PBEsol run on Sc4NiIn3 [P4/mmm, tetragonal], substitutional gallium on the indium site (site 1 of 2), substituted fraction x = 1/12 finished: density of electronic states g(E) within roughly 0.4 eV on either side of the Fermi level = 0.706 states/eV per atom, spin polarization ratio near the Fermi energy = 6.98 %, maximum local spin moment = 0.271 μB
PBEsol run on Hf3C2Sn [P63/mmc], neutral Sn vacancy, 36-atom cell finished: density of electronic states g(E) within roughly 0.4 eV on either side of the Fermi level = 0.324 states/eV per atom
r2SCAN run on Mn2Sb2O7 [Fd-3m] (remark: not the ground state) finished: density of electronic states g(E) within roughly 0.4 eV on either side of the Fermi level = 0.133 states/eV per atom, spin polarization ratio near the Fermi energy = 96.49 %, maximum local spin moment = 4.598 μB
r2SCAN+SOC run on BaPd3Ga4 [P4/mmm, tetragonal], neutral barium vacancy, supercell of 32 atoms finished: density of electronic states g(E) within roughly 0.4 eV on either side of the Fermi level = 0.443 states/eV per atom
MS-PBEl run on PtNiGe2 [P2_1/m, monoclinic] finished: density of electronic states g(E) within roughly 0.4 eV on either side of the Fermi level = 0.344 states/eV per atom
HSE06 run on ordered InP0.5Sb0.5 [P-1, triclinic], neutral phosphorus vacancy (5-fold site), supercell of 36 atoms finished: density of electronic states g(E) within roughly 0.4 eV on either side of the Fermi level = 0.263 states/eV per atom
PBEsol run on La2Ni4AgSi3 [P-4m2, tetragonal], neutral nickel-on-lanthanum antisite defect, supercell of 30 atoms finished: density of electronic states g(E) within roughly 0.4 eV on either side of the Fermi level = 0.606 states/eV per atom
r2SCAN run on HfTa3V4C8 [Pm], Nb substituting for V (site 2 of 4), 1 in 8 finished: density of electronic states g(E) within roughly 0.4 eV on either side of the Fermi level = 0.403 states/eV per atom
SCAN run on ordered Hf0.75Zr0.25N [P-6m2, hexagonal] finished: density of electronic states g(E) within roughly 0.4 eV on either side of the Fermi level = 0.234 states/eV per atom
HSE06 run on Mg6IrBi2 [P31m, trigonal], substitutional silver on the iridium site, substituted fraction x = 1/6 finished: density of electronic states g(E) within roughly 0.4 eV on either side of the Fermi level = 0.195 states/eV per atom
OFR2 run on Ca2IrRhZn4 [Amm2] finished: density of electronic states g(E) within roughly 0.4 eV on either side of the Fermi level = 0.436 states/eV per atom
LDA run on Cu2Sb-type MnAlGe [P4/nmm], Sb substituting for Ge, 1 in 8 finished: density of electronic states g(E) within roughly 0.4 eV on either side of the Fermi level = 0.484 states/eV per atom, spin polarization ratio near the Fermi energy = 4.62 %, net spin magnetic moment per cell = 18.76 μB, maximum local spin moment = 2.660 μB